4H-SiC crystal grown at 1400 °C (anion share 1) with Al incorporated at 10^17.5 cm⁻³; r2SCAN (remark: an upper limit); decimal logarithm of the compensation charge density in cm⁻³ 12
LaRu (space group Pm$\bar{3}$m), no spin; DFT-PBE; mass per unit volume 8.82 g/cc; E$_{coh}$ 5.51 eV atom⁻¹; total density of states (TDOS) at E$_F$ 0.75 per eV per atom
BaCdI$_4$ (space group P4/nbm); HSE06+D3; ΔE$_f$ -1.34 eV atom⁻¹
PbUO$_4$ (space group R$\bar{3}$m); DFT-r2SCAN; high-frequency dielectric constant ε$_∞$ (r2SCAN) 7.13